Calculated properties

gas-phase oxidative addition of N₂H₄ to CuI to form Cu(NH₂)₂I | ωB97X-D3(BJ) | Cu Hirshfeld charge (first reactant) 0.36 e | r_N–N (reacting bond, reactant 2) 1.42 Å | Mayer bond order of the reactive nitrogen–nitrogen bond in reactant 2 1.08 | Hirshfeld charge q(N) at the reaction centre of the second reactant -0.23 e